Computed values

Within r²SCAN, cleavage fracture on a (0001) plane decorated with Mn_Ru substitutional defects in ruthenium (P6_3/mmc) (3.95 Mn per nm² or 1 per 4 primitive cells of the plane, neutral cell, cut between atomic planes 2.13 Å apart) (remark: r2SCAN probably overstates the clean faces' magnetism) is found to have a traction at a rigid opening displacement of 2.2 Å of 7.43 GPa.
Cleavage through a sheet of Te on Cu sites in the (100) plane of Cu (Fm-3m) (3.92 Te per nm² or 1 per 4 primitive cells of the plane, neutral cell, cut between atomic planes 1.79 Å apart) was studied in r²SCAN, where its traction at a rigid opening displacement of 2.2 Å equals 3.14 GPa.